{"compound": "SrPd3Al2", "space_group": "Cmcm, No. 63", "method": "DFT (r2SCAN)", "C_abs/V of a small sphere in water (400–700 nm) [μm²/μm³]": 27, "C_abs/V of a small sphere in water (700–1350 nm) [μm²/μm³]": 3.9}
{"compound": "ZrNi2Au", "space_group": "I-4m2, No. 119", "method": "DFT (r2SCAN)", "C_abs/V of a small sphere in water (400–700 nm) [μm²/μm³]": 7.9, "C_abs/V of a small sphere in water (700–1350 nm) [μm²/μm³]": 3.1}
{"compound": "Sr2CaAl9", "space_group": "R-3m, No. 166", "method": "DFT (r2SCAN)", "C_abs/V of a small sphere in water (400–700 nm) [μm²/μm³]": 12, "C_abs/V of a small sphere in water (700–1350 nm) [μm²/μm³]": 3.5}
{"compound": "CaMnGe3", "space_group": "P63/mmc, No. 194", "method": "DFT (r2SCAN)", "C_abs/V of a small sphere in water (400–700 nm) [μm²/μm³]": 11, "C_abs/V of a small sphere in water (700–1350 nm) [μm²/μm³]": 3.4}
{"compound": "Ho5Au2Bi", "space_group": "I4/mcm", "method": "DFT (r2SCAN)", "C_abs/V of a small sphere in water (400–700 nm) [μm²/μm³]": 22, "C_abs/V of a small sphere in water (700–1350 nm) [μm²/μm³]": 6.3}
{"compound": "NbNi2Te2Se", "space_group": "P21/m", "method": "r2SCAN+rVV10", "C_abs/V of a small sphere in water (400–700 nm) [μm²/μm³]": 12, "C_abs/V of a small sphere in water (700–1350 nm) [μm²/μm³]": 4.0}
{"compound": "TiRh2", "space_group": "Pnma, No. 62", "method": "DFT (r2SCAN)", "C_abs/V of a small sphere in water (400–700 nm) [μm²/μm³]": 7.6, "C_abs/V of a small sphere in water (700–1350 nm) [μm²/μm³]": 3.4}
{"compound": "MoOs3", "space_group": "P63/mmc, No. 194", "method": "DFT (r2SCAN)", "C_abs/V of a small sphere in water (400–700 nm) [μm²/μm³]": 6.9, "C_abs/V of a small sphere in water (700–1350 nm) [μm²/μm³]": 4.4}
{"compound": "PtSn2Bi2Se2", "space_group": "C2/m, No. 12", "method": "r2SCAN+rVV10", "C_abs/V of a small sphere in water (400–700 nm) [μm²/μm³]": 10, "C_abs/V of a small sphere in water (700–1350 nm) [μm²/μm³]": 4.8}
{"compound": "Nb2IrPd", "space_group": "P4/mmm, No. 123", "method": "DFT (r2SCAN)", "C_abs/V of a small sphere in water (400–700 nm) [μm²/μm³]": 11, "C_abs/V of a small sphere in water (700–1350 nm) [μm²/μm³]": 4.4}
{"compound": "V5MoAl2", "space_group": "P-4m2, No. 115", "method": "DFT (r2SCAN)", "C_abs/V of a small sphere in water (400–700 nm) [μm²/μm³]": 11, "C_abs/V of a small sphere in water (700–1350 nm) [μm²/μm³]": 3.6}
{"compound": "Ca2Au3Ga2", "space_group": "C2/m, No. 12", "method": "DFT (r2SCAN)", "C_abs/V of a small sphere in water (400–700 nm) [μm²/μm³]": 21, "C_abs/V of a small sphere in water (700–1350 nm) [μm²/μm³]": 5.3}
{"compound": "Nb6Mo5Si", "space_group": "Immm, No. 71", "method": "DFT (r2SCAN)", "C_abs/V of a small sphere in water (400–700 nm) [μm²/μm³]": 9.5, "C_abs/V of a small sphere in water (700–1350 nm) [μm²/μm³]": 3.1}
{"compound": "Y6CTe3S2", "space_group": "C2/m", "method": "DFT (r2SCAN)", "C_abs/V of a small sphere in water (400–700 nm) [μm²/μm³]": 16, "C_abs/V of a small sphere in water (700–1350 nm) [μm²/μm³]": 13}
{"compound": "La4GeSe3", "space_group": "I4/mmm", "method": "r2SCAN+rVV10", "C_abs/V of a small sphere in water (400–700 nm) [μm²/μm³]": 19, "C_abs/V of a small sphere in water (700–1350 nm) [μm²/μm³]": 16}
{"compound": "HfPtGa5", "space_group": "P4/mmm", "method": "DFT (r2SCAN)", "C_abs/V of a small sphere in water (400–700 nm) [μm²/μm³]": 14, "C_abs/V of a small sphere in water (700–1350 nm) [μm²/μm³]": 4.1}